DFT results

formula	system	theory	remark	result
gas-phase reaction HfCl4 + Si(OOH)(OSiH3)3 → Hf(OOSi(OSiH3)3)Cl3 + HCl	second reactant: a molecular model of a hydroperoxide; surface modeled: silica	transition-state theory with Eckart tunneling on PW6B95-D3(BJ)//ωB97X-D3(BJ)	not checked against measurements; another of the model's groups binds in the highest saddle, which may lie too low; overstated, as the saddle lies below the reactants	log10 of the rate constant in cm³ molecule⁻¹ s⁻¹ (100 °C, high-pressure limit) -12.5; log10 of the rate constant in cm³ molecule⁻¹ s⁻¹ (200 °C, high-pressure limit) -13.3; log10 of the rate constant in cm³ molecule⁻¹ s⁻¹ (300 °C, high-pressure limit) -13.8; log10 of the rate constant in cm³ molecule⁻¹ s⁻¹ (400 °C, high-pressure limit) -14.2
gas-phase silyl group transfer between RhCl(CO)₂ and SiH₂Cl₂ producing Rh(SiHCl₂)(CO)₂ and HCl	-	transition-state theory with Eckart tunneling on CCSD(T)//ωB97X-D3(BJ)	not checked against measurements; a lower saddle may exist; its basis overbinds saddles with such heavy atoms, so the barrier is probably too low	log10 of the rate constant in cm³ molecule⁻¹ s⁻¹ (100 °C, high-pressure limit) -14.7; log10 of the rate constant in cm³ molecule⁻¹ s⁻¹ (200 °C, high-pressure limit) -14.7; log10 of the rate constant in cm³ molecule⁻¹ s⁻¹ (300 °C, high-pressure limit) -14.6; log10 of the rate constant in cm³ molecule⁻¹ s⁻¹ (400 °C, high-pressure limit) -14.6
gas-phase protolysis Ru(C2H5)Cp(CO)2 + HI → RuCpI(CO)2 + C2H6	-	transition-state theory with Eckart tunneling on PBE0-D3(BJ)//ωB97X-D3(BJ)	the same calculation in ωB97M-V missed its lab check on rates	log10 of the rate constant in cm³ molecule⁻¹ s⁻¹ (100 °C, high-pressure limit) -20.7; log10 of the rate constant in cm³ molecule⁻¹ s⁻¹ (200 °C, high-pressure limit) -19.3; log10 of the rate constant in cm³ molecule⁻¹ s⁻¹ (300 °C, high-pressure limit) -18.4; log10 of the rate constant in cm³ molecule⁻¹ s⁻¹ (400 °C, high-pressure limit) -17.6
addition WOCl₄(g) + HCl(g) → W(OH)Cl₅(g)	-	transition-state theory with Eckart tunneling on r2SCAN-D4//ωB97X-D3(BJ)	not checked against measurements; may be far slower at low pressure	log10 of the rate constant in cm³ molecule⁻¹ s⁻¹ (100 °C, high-pressure limit) -22.5; log10 of the rate constant in cm³ molecule⁻¹ s⁻¹ (200 °C, high-pressure limit) -20.7; log10 of the rate constant in cm³ molecule⁻¹ s⁻¹ (300 °C, high-pressure limit) -19.4; log10 of the rate constant in cm³ molecule⁻¹ s⁻¹ (400 °C, high-pressure limit) -18.4
the gas-phase protolysis In(CH3)3 + HCOOH → In(HCOO)(CH3)2 + CH4	-	transition-state theory with Eckart tunneling on CCSD(T)//ωB97X-D3(BJ)	the same calculation in ωB97M-V missed its lab check on rates; overstated, as the saddle lies below the reactants; its basis overbinds saddles with such heavy atoms, so the barrier is probably too low	log10 of the rate constant in cm³ molecule⁻¹ s⁻¹ (100 °C, high-pressure limit) -11.3; log10 of the rate constant in cm³ molecule⁻¹ s⁻¹ (200 °C, high-pressure limit) -12.0; log10 of the rate constant in cm³ molecule⁻¹ s⁻¹ (300 °C, high-pressure limit) -12.5; log10 of the rate constant in cm³ molecule⁻¹ s⁻¹ (400 °C, high-pressure limit) -12.7
gas-phase reaction HfI4 + Si(OH)3(Si(OH)3) → Hf(Si(OH)3)I3 + SiI(OH)3	second reactant: a molecular model of an oxygen vacancy, which is an Si-Si bond; surface modeled: silica	transition-state theory with Eckart tunneling on PW6B95-D3(BJ)//ωB97X-D3(BJ)	not checked against measurements; the pair has a much lower bound form, so the molecule may stay on the site instead; another of the model's groups binds in the highest saddle, which may lie too low	log10 of the rate constant in cm³ molecule⁻¹ s⁻¹ (100 °C, high-pressure limit) -22.1; log10 of the rate constant in cm³ molecule⁻¹ s⁻¹ (200 °C, high-pressure limit) -20.9; log10 of the rate constant in cm³ molecule⁻¹ s⁻¹ (300 °C, high-pressure limit) -20.1; log10 of the rate constant in cm³ molecule⁻¹ s⁻¹ (400 °C, high-pressure limit) -19.5
gas-phase ligand exchange Mo(CH2CHCH2)Cp(CO)2 + AlCl3 → Mo(CH2CHCH2)Cl(CO)2 + AlCpCl2	-	transition-state theory with Eckart tunneling on r2SCAN-D4//ωB97X-D3(BJ)	not checked against measurements; in ωB97M-V at 300 °C it's limited by the products' separation, so only an upper bound	log10 of the rate constant in cm³ molecule⁻¹ s⁻¹ (100 °C, high-pressure limit) -28.9; log10 of the rate constant in cm³ molecule⁻¹ s⁻¹ (200 °C, high-pressure limit) -24.3; log10 of the rate constant in cm³ molecule⁻¹ s⁻¹ (300 °C, high-pressure limit) -21.4; log10 of the rate constant in cm³ molecule⁻¹ s⁻¹ (400 °C, high-pressure limit) -19.3
gas-phase reaction MoOF4 + HOSiH2OSiH2OH → MoO(OSiH2OSiH2OH)F3 + HF	path: proton relay through the neighboring OH; second reactant: a molecular model of a pair of neighbouring silanols; surface modeled: silica	transition-state theory with Eckart tunneling on r2SCAN-D4//ωB97X-D3(BJ)	not checked against measurements; the direct proton transfer may be lower; overstated, as the saddle lies below the reactants	log10 of the rate constant in cm³ molecule⁻¹ s⁻¹ (100 °C, high-pressure limit) -14.8; log10 of the rate constant in cm³ molecule⁻¹ s⁻¹ (200 °C, high-pressure limit) -15.2; log10 of the rate constant in cm³ molecule⁻¹ s⁻¹ (300 °C, high-pressure limit) -15.4; log10 of the rate constant in cm³ molecule⁻¹ s⁻¹ (400 °C, high-pressure limit) -15.5
gas-phase ligand exchange between MoOF₄ and SiH(CH₃)₃ to form MoH(O)F₃ and SiF(CH₃)₃	-	transition-state theory with Eckart tunneling on ωB97M-V//ωB97X-D3(BJ)	not checked against measurements; part of the path wasn't followed, so the barrier may be higher	log10 of the rate constant in cm³ molecule⁻¹ s⁻¹ (100 °C, high-pressure limit) -23.1; log10 of the rate constant in cm³ molecule⁻¹ s⁻¹ (200 °C, high-pressure limit) -21.4; log10 of the rate constant in cm³ molecule⁻¹ s⁻¹ (300 °C, high-pressure limit) -20.2; log10 of the rate constant in cm³ molecule⁻¹ s⁻¹ (400 °C, high-pressure limit) -19.4
the gas-phase reaction CoCp(CO) + Si(NH2)4 → CoH(NHSi(NH2)3)Cp(CO)	second reactant: a molecular model of an amino group; surface modeled: silicon nitride	transition-state theory with Eckart tunneling on PBE0-D3(BJ)//ωB97X-D3(BJ)	not checked against measurements; needs a change of spin, so may be far slower	log10 of the rate constant in cm³ molecule⁻¹ s⁻¹ (100 °C, singlet path, high-pressure limit) -29.4; log10 of the rate constant in cm³ molecule⁻¹ s⁻¹ (200 °C, singlet path, high-pressure limit) -26.6; log10 of the rate constant in cm³ molecule⁻¹ s⁻¹ (300 °C, singlet path, high-pressure limit) -24.7; log10 of the rate constant in cm³ molecule⁻¹ s⁻¹ (400 °C, singlet path, high-pressure limit) -23.4
gas-phase ligand exchange between CrO₂Cl₂ and BH₃ to form CrH(O)₂Cl and BH₂Cl	-	transition-state theory with Eckart tunneling on r2SCAN-D4//ωB97X-D3(BJ)	not checked against measurements; overstated, as the saddle lies below the reactants	log10 of the rate constant in cm³ molecule⁻¹ s⁻¹ (100 °C, high-pressure limit) -10.8; log10 of the rate constant in cm³ molecule⁻¹ s⁻¹ (200 °C, high-pressure limit) -11.3; log10 of the rate constant in cm³ molecule⁻¹ s⁻¹ (300 °C, high-pressure limit) -11.5; log10 of the rate constant in cm³ molecule⁻¹ s⁻¹ (400 °C, high-pressure limit) -11.7
gas-phase silyl group transfer between SiCl₄ and SiH₂Cl₂ producing SiHCl₂SiCl₃ and HCl	-	transition-state theory with Eckart tunneling on PW6B95-D3(BJ)//ωB97X-D3(BJ)	not checked against measurements	log10 of the rate constant in cm³ molecule⁻¹ s⁻¹ (100 °C, high-pressure limit) -51.1; log10 of the rate constant in cm³ molecule⁻¹ s⁻¹ (200 °C, high-pressure limit) -43.3; log10 of the rate constant in cm³ molecule⁻¹ s⁻¹ (300 °C, high-pressure limit) -38.1; log10 of the rate constant in cm³ molecule⁻¹ s⁻¹ (400 °C, high-pressure limit) -34.5